Simulation summary

* In3AlAs4 (P-43m), Mn on Al's site, an ordered alloy: r2SCAN+rVV10 nearest-neighbour Mn–As distance, charge state 0 2.46 Å, Mn dopant offset from the lattice site at q = 0 0.02 Å, nearest-neighbour Mn–As distance, charge state -1 2.51 Å, Mn dopant offset from the lattice site at q = -1 0.01 Å